Computed values

| compound | space group | theory | result | observed |
|---|---|---|---|---|
| YRh3In2 | #164 | r2SCAN meta-GGA | mass per unit volume 9.94 g/cc; formation energy ΔE_cp relative to the most competing phases 11 meV per atom; cohesive energy of the solid 4.92 eV atom⁻¹; N(E_F) 0.30 per eV per atom | - |
| wolframite-type manganese molybdate | - | r2SCAN+U+rVV10 | mass per unit volume 5.26 g/cc; formation energy ΔE_cp relative to the most competing phases -83 meV per atom | MnMoO4 (monoclinic, C2/m): density = 4.05 g/cm³ (298 K) |